Crystal; Method; Energy relative to the initial configuration [eV]
Si: the Si(001) surface with 2 F and 1 Si added, structure 25a58d; PBEsol; -2.46